Calculations on WF₆ adsorbed on dehydrated a-SiO₂ with strained, exposed Si sites and a free OH density of 1.4 nm⁻² (coverage 0.69 per nm², intact) with r2SCAN+rVV10 (remark: one small patch, and a learned potential made the glass; the surface is metastable, as it has a lower form; at best metastable, as a reacted form is lower in r2SCAN+rVV10) yield a shortest nonbonded distance from adsorbate W to surface O of 3.57 Å and a largest change in W-F bond length on adsorption of 0.008 Å.